Computed values

clean Si(001)-2×1, reaction BH3(g) → BH2* + H* (dissociative adsorption) at the two atoms of one dimer (bare Si and bare Si), 2.36 nm² cell
functional: r2SCAN+rVV10
ZPE(TS) − ZPE(adsorbed state): -0.05 eV
ZPE correction to the transition state energy, referenced to the separated reactants: 0.06 eV
change in zero-point energy on adsorption, before reaction: 0.10 eV
ZPE correction to the reaction energy, separated reactants → product: 0.07 eV

free-standing ZrO2 slab (parent phase: polar orthorhombic Pca21, orientation: (001), cation layers: 4), polar axis: c, substitution: O → 2 F, substitutions per face per cell: 2, cell area: 27 Å², face labels: by as-cut polarization
functional: HSE06 on r2SCAN+rVV10 geometries
remark: not checked against measurements; the film left that phase as it relaxed, and what it became depends on the search; the k-mesh can miss a band edge
ionization energy at the positive polar face: 8.70 eV
E_vac − E_VBM at the negative polar surface: 8.70 eV
electron affinity of the positive polar surface: 3.02 eV
depth of the conduction band minimum below the vacuum level of the negative polar face: 3.01 eV
theoretical band gap (counting any surface states): 5.68 eV

alpha-quartz silicon dioxide, Ga_Si, minimum-energy configuration at every charge state
functional: HSEsol
remark: the supercell may bias an open shell's anisotropy; not checked against measurements
slope of defect formation energy vs. (001) biaxial tensile strain, charge state +1, Fermi level at VBM: -38 meV/%
lowest slope of formation energy vs. tensile strain among defect orientations, uniaxial stress along [100], charge +1, Fermi level at the valence band maximum: -25 meV/%
maximum strain derivative of the defect formation energy over orientations, uniaxial tension along [100], charge state +1, Fermi level at the VBM: -4 meV/%

gas-phase reaction TiCl4(CO) → TiCl4 + CO
functional: PBE0-D3(BJ)
remark: not checked against measurements
bond dissociation energy at 298 K (as an enthalpy): 4.7 kJ/mol
ΔrS(298 K, 1 bar): 130 J/(mol K)

bare monoclinic HfO2(001), etch step HF(g) → F (on 2 Hf) + H (on 1 O) (HF splitting its H-F bond, starting over Hf and O), 1.06 nm² cell
functional: HSE06-D3(BJ)//r2SCAN+rVV10
remark: not checked against measurements; other bonds change too; the surface is metastable, as it has a lower form
ΔE of the same dissociation (separated reactants → most stable product found, not necessarily bonded as written): -3.14 eV

reaction Ir(MeCp)(cod)* → Ir(cyclo[C(CH2)CHCHCHCH])(cod)* + H* on Ir(111) precovered with 1.2 (MeCp) per nm², 1.61 nm² cell, cod: 1,5-cyclooctadiene
functional: harmonic transition-state theory on rev-vdW-DF2
remark: this method missed its lab check on clean surfaces' barriers; may be too fast, as any rise to the separated fragments isn't counted
lg(k_fwd/s⁻¹) at 200 °C: 4.2
lg(k_fwd/s⁻¹) at 300 °C: 5.7
lg(k_fwd/s⁻¹) at 400 °C: 6.7

HCOOH* → HCO* + OH* on Rh(111)
functional: optB88-vdW//rev-vdW-DF2
remark: not checked against measurements
ΔE_rxn (species adsorbed separately): 0.00 eV

H interstitial near the Si(110) interface with SiO2, 1.5 Å into the Si from interface 1, bonded to 2 Si at charge +1, bonded to 1 Si at charge -1
functional: HSE
remark: one site in one model; its depth differs with its charge; this method missed its lab check; includes rebonding
configuration-coordinate difference ΔQ between the +1 and -1 charge states: 5.0 amu^½ Å